Simulation summary

[DFT-HSE06] tetragonal PtZn3 (space group #139), substitutional palladium impurity at the platinum site, 1 in 9: density of states within about 0.4 eV of the Fermi energy = 0.187 states/eV per atom
[optB88-vdW] Co3Si (space group P63/mmc), Al substituting for Si, 1 in 6: density of states within about 0.4 eV of the Fermi energy = 1.424 states/eV per atom, spin polarisation near the Fermi level = -44.39 %, net magnetic moment of the simulation cell (spin only) = 17.31 μB, largest local spin magnetic moment μ_spin = 1.020 μB
[r2SCAN+rVV10] orthorhombic Al6CuNi3 (space group #38): density of states within about 0.4 eV of the Fermi energy = 0.216 states/eV per atom
[DFT-PBEsol] triclinic Ag2F5 (space group #2): density of states within about 0.4 eV of the Fermi energy = 0.251 states/eV per atom
[DFT-r2SCAN] orthorhombic N4Ti2Zr (space group #63), substitutional selenium impurity at the nitrogen site (next to 2 Ti and 2 Zr), 1 in 24: density of states within about 0.4 eV of the Fermi energy = 0.072 states/eV per atom
[AM05] orthorhombic Ru2Si (space group #62): density of states within about 0.4 eV of the Fermi energy = 0.799 states/eV per atom
[DFT-r2SCAN] NiSn6Bi (space group C2/m): density of states within about 0.4 eV of the Fermi energy = 0.439 states/eV per atom
[DFT-HSE06] A15 IrTi3, substitutional cobalt impurity at the titanium site, 1 in 24: density of states within about 0.4 eV of the Fermi energy = 0.763 states/eV per atom
[DFT-r2SCAN] tetragonal GePd9Ti2 (space group #123), substitutional gold impurity at the palladium site (site 3 of 4), 1 in 36: density of states within about 0.4 eV of the Fermi energy = 0.371 states/eV per atom
[DFT-PBEsol] tetragonal Cu4P2Y (space group #136), neutral yttrium vacancy defect, 28-atom cell: density of states within about 0.4 eV of the Fermi energy = 0.253 states/eV per atom
[mBEEF] cubic Co4NbZr (space group #216): density of states within about 0.4 eV of the Fermi energy = 0.916 states/eV per atom, spin polarisation near the Fermi level = 28.16 %
[DFT-PBEsol] Cu7GaAl4 (space group P-1): density of states within about 0.4 eV of the Fermi energy = 0.229 states/eV per atom
[r2SCAN+SOC] trigonal AlAuHfNi (space group #164), substitutional tantalum impurity at the hafnium site, 1 in 8: density of states within about 0.4 eV of the Fermi energy = 0.421 states/eV per atom
[DFT-PBEsol] hexagonal LaMgPd (space group #189), neutral magnesium-on-lanthanum antisite, 27-atom cell: density of states within about 0.4 eV of the Fermi energy = 0.710 states/eV per atom
[HSEsol] orthorhombic Pt2Si3Ti3 (space group #63), substitutional tantalum impurity at the titanium site (15-fold site), 1 in 18: density of states within about 0.4 eV of the Fermi energy = 0.390 states/eV per atom
[WC] tetragonal Bi2Ge2MnPt7 (space group #139): density of states within about 0.4 eV of the Fermi energy = 0.544 states/eV per atom, spin polarisation near the Fermi level = 10.83 %, largest local spin magnetic moment μ_spin = 3.668 μB
[BEEF-vdW] tetragonal Co8Hf (space group #139): density of states within about 0.4 eV of the Fermi energy = 1.064 states/eV per atom, spin polarisation near the Fermi level = -64.98 %, largest local spin magnetic moment μ_spin = 1.456 μB
[vdW-DF] rhombohedral In2Ir3Zr2 (space group #166), neutral zirconium vacancy defect, 28-atom cell: density of states within about 0.4 eV of the Fermi energy = 0.430 states/eV per atom
[MVS] tetragonal Au4Ti3Zr (space group #99), substitutional hafnium impurity at the zirconium site, 1 in 4: density of states within about 0.4 eV of the Fermi energy = 0.508 states/eV per atom
[TM] hexagonal WC (space group P-6m2), Si substituting for C, 5.56% Si: density of states within about 0.4 eV of the Fermi energy = 0.179 states/eV per atom
[OFR2] Fe2CoGe (space group F-43m), Cu substituting for Co, 25% Cu: density of states within about 0.4 eV of the Fermi energy = 0.494 states/eV per atom, spin polarisation near the Fermi level = -4.14 %, net magnetic moment of the simulation cell (spin only) = 20.87 μB, largest local spin magnetic moment μ_spin = 2.653 μB
[DFT-HSE06] Y4Rh3Bi8 (space group P-4m2), neutral Y-on-Bi antisite (site 2 of 4), 30-atom cell (remark: doubtful): density of states within about 0.4 eV of the Fermi energy = 0.546 states/eV per atom
[r2SCAN+SOC] rhombohedral GeLa2Rh3 (space group #166), neutral interstitial boron, 24-atom cell: density of states within about 0.4 eV of the Fermi energy = 0.511 states/eV per atom
[DFT (LDA)] NaCu4S4 (space group P-3m1): density of states within about 0.4 eV of the Fermi energy = 0.247 states/eV per atom
[rVV10] HfTiAl4 (space group F-43m), neutral Ti-on-Hf antisite, 48-atom cell: density of states within about 0.4 eV of the Fermi energy = 0.454 states/eV per atom
[BEEF-vdW] Y6Zn5Al (space group Cmmm): density of states within about 0.4 eV of the Fermi energy = 0.857 states/eV per atom
[r2SCAN+SOC] cubic CuMgPdZr (space group #216), neutral magnesium-on-palladium antisite, 32-atom cell: density of states within about 0.4 eV of the Fermi energy = 0.598 states/eV per atom
[r2SCAN+rVV10] tetragonal Os2Si2Yb (space group #139): density of states within about 0.4 eV of the Fermi energy = 0.425 states/eV per atom
[DFT-HSE06] Al5BN3As3 (space group P3m1): density of states within about 0.4 eV of the Fermi energy = 0.057 states/eV per atom
[DFT-PBEsol] NiAuIn4 (space group P4/mmm): density of states within about 0.4 eV of the Fermi energy = 0.390 states/eV per atom
[r2SCAN+SOC] Ti3Nb2Al2C3 (space group R-3m), neutral Nb vacancy, 40-atom cell: density of states within about 0.4 eV of the Fermi energy = 0.379 states/eV per atom
[DFT-PBEsol] tetragonal MoTa4W5 (space group #123), substitutional titanium impurity at the tantalum site (site 1 of 2), 1 in 16: density of states within about 0.4 eV of the Fermi energy = 0.617 states/eV per atom